Calculated properties

Within GGA-PBE, the (110) surface of AgPb [Pm-3m] (15.5 Å film) is found to have a surface energy per unit area of 0.40 J/m².
Within r²SCAN, the β-Sn3N4 (0001) surface (5.2 Å thick) (remark: doubtful: it includes the strain energy of another functional's geometry) is found to have a surface energy per unit area of 1.87 J/m².
the FeNiB2 (010) surface [No. 31] (20.8 Å thick) was studied in DFT-LDA (remark: doubtful: it includes the strain energy of another functional's geometry), where its surface energy per unit area equals 3.03 J/m².
Within GGA-PBE, the LuF3 (11-20) surface [No. 164] (7.7 Å thick) is found to have a surface energy per unit area of 0.38 J/m².